First-principles data

(010)-oriented orthorhombic intermetallic Sc₆Au₅Ga surface [Cmmm, no. 65], slab thickness = 21.4 Å by DFT (r2SCAN) (remark: doubtful) -> N(E) within ~0.2 eV of E_F 0.611 states/eV per atom
FeB4 [P63/mmc] by hybrid DFT (HSE06) -> N(E) within ~0.2 eV of E_F 0.104 states/eV per atom, spin polarisation of the electronic states near the Fermi level 6.02 %, maximum spin magnetic moment on a single atom 2.248 Bohr magnetons